DFT results

According to r2SCAN, a single absorbed water molecule (intact H₂O or 2 OH) in bulk amorphous Ga-Zn oxide, Ga:Zn = 1:2 (mean over sites beside voids) (remark: a learned potential made the glass; not checked against measurements, and a related check on crystals missed) has a dissociation energy ΔE<sub>diss</sub> (intact molecule → two hydroxyls) of -0.42 eV.

According to r2SCAN, amorphous Ga<sub>2</sub>O<sub>3</sub> after uptake of one water molecule (molecular, or dissociative to give two OH) (mean over sites beside voids) (remark: a learned potential made the glass; not checked against measurements, and a related check on crystals missed) has a dissociation energy ΔE<sub>diss</sub> (intact molecule → two hydroxyls) of -0.42 eV.

According to HSE06, a single absorbed water molecule (intact H₂O or 2 OH) in bulk amorphous In-Zn oxide, In:Zn = 2:1 (at a site beside a void where it rests at charge 0 as two hydroxyls, with O bonded to In at 2.26 Å, In at 2.27 Å, In at 2.31 Å, and O bonded to Zn at 1.99 Å, In at 2.18 Å, Zn at 2.25 Å) (remark: a learned potential made the glass; not checked against measurements, and a related check on crystals missed; one site in one model) has a dissociation energy ΔE<sub>diss</sub> (intact molecule → two hydroxyls) of -0.92 eV.